Calculated properties

crystal & symmetry & functional & result & experiment \\
\hline
BCo$_{3}$FeY & P6/mmm & r²SCAN & density 7.33 g/cm³; energy above competing phases 74 meV/atom; cohesive energy 5.10 eV/atom; states at Fermi level 0.68 per eV per atom & - \\
crednerite (CuMnO$_{2}$) & - & r²SCAN+rVV10 & density 5.53 g/cm³; energy above competing phases 12 meV/atom; cohesive energy 4.87 eV/atom & density = 5.46 g/cm³ (crednerite, calculated from X-ray cell) \\
Ag$_{2}$GeSTe$_{2}$ & Cmc2$_{1}$ & r²SCAN & density 5.70 g/cm³; energy above competing phases 50 meV/atom; cohesive energy 2.97 eV/atom & - \\
La$_{3}$Pt$_{2}$ & R-3 & r²SCAN+rVV10 & density 9.74 g/cm³; energy above competing phases 2 meV/atom; cohesive energy 5.98 eV/atom; states at Fermi level 0.89 per eV per atom & - \\